GaAl3As3Sb (space group Cm) | r²SCAN | electron effective mass 0.29 m₀
Y2MgSiO6 (space group R-3, rhombohedral) | r²SCAN | electron effective mass 1.23 m₀
Sc3LuO6 (space group R3, rhombohedral) | HSE | electron effective mass 1.82 m₀
ZnN2F2 (space group C2/m, monoclinic) | DFT-LDA | electron effective mass 0.80 m₀
Ag2CsCl3 (space group Immm, orthorhombic) | GAM | electron effective mass 0.39 m₀
LiIn3P2Se2 (space group P-4m2) | r²SCAN | electron effective mass 0.13 m₀
CaSrGe (space group F-43m, cubic) | GLLB-SC | electron effective mass 0.48 m₀
PbB2ZrO6 (space group R-3, rhombohedral) | r²SCAN (remark: doubtful) | electron effective mass 1.16 m₀
GaBiO3 (space group Cm, monoclinic) | GGA-PBEsol | electron effective mass 0.36 m₀
CaCu2SeS (space group C2/m) | r²SCAN | electron effective mass 0.19 m₀
LaTlOSe2 (space group Aem2) | HSE | electron effective mass 1.32 m₀
Zr2HfCa3N6 (space group C2/m, monoclinic) | GGA-PBEsol (remark: doubtful) | electron effective mass 0.24 m₀
InGaCaS4 (space group P4/nbm, tetragonal) | r²SCAN+rVV10 | electron effective mass 0.41 m₀
Ga3In2P3Se3 (space group Pmm2, orthorhombic) | AM05 | electron effective mass 0.11 m₀
Au2MgSiS4 (space group Pmn21) | r²SCAN (remark: doubtful) | electron effective mass 0.58 m₀
ScAgS2 (space group P-4m2, tetragonal) | BEEF-vdW | electron effective mass 1.62 m₀
kesterite ZnAg2SiSe4 | MS-PBEl | electron effective mass 0.12 m₀
AlAg2NaF6 (space group R-3, rhombohedral) | r²SCAN+rVV10 | electron effective mass 0.51 m₀
AlRbSbH (space group P3m1, trigonal) | HLE17 | electron effective mass 0.16 m₀
Hf2PbSnO6 (space group R3m, rhombohedral) | GGA-PBEsol | electron effective mass 0.36 m₀
BaLaAuS2Se (space group Cmcm) | r²SCAN | electron effective mass 0.88 m₀
BeK2Rb2P2 (space group R3m, rhombohedral) | r²SCAN+D3(BJ)-ATM | electron effective mass 0.33 m₀
Ag2ZnSiS2Te2 (space group C2) | r²SCAN+SOC | electron effective mass 0.16 m₀
AlAgGeO4 (space group I-4, tetragonal) | mTASK | electron effective mass 0.45 m₀
CaMg3Bi2N6 (space group P1) | optB86b-vdW | electron effective mass 0.17 m₀
Al7As2Sb5 (space group R3m, rhombohedral) | r²SCAN | electron effective mass 0.14 m₀
HfMgGeO5 (space group Cmc21, orthorhombic) | r²SCAN+D3(BJ)-ATM | electron effective mass 0.51 m₀
RbAgSe (space group P4/nmm) | GGA-PBEsol | electron effective mass 0.11 m₀
Sn2AlLiO6 (space group R3, rhombohedral) | N12 | electron effective mass 0.35 m₀
Hg4Mg2Se3S3 (space group P1, triclinic) | GGA-PBEsol | electron effective mass 0.06 m₀
HfGeO4 (space group P21212) | r²SCAN | electron effective mass 0.45 m₀
Mg3PbTeSSe2 (space group Cm, monoclinic) | MS2 | electron effective mass 0.68 m₀